Compound; Space group; System; Functional; Remark; Result
AuMg4PtRh2; R-3m, No. 166; -; r2SCAN meta-GGA; -; "lattice constant a 4.425 Å; lattice constant c 21.68 Å"
Hf3In3Rh2; P-62m, No. 189; Pt substituting for Rh (Pt_Rh), 1 out of 6; r2SCAN meta-GGA; doubtful; density of states within about 0.4 eV of the Fermi level 0.435 states/eV per atom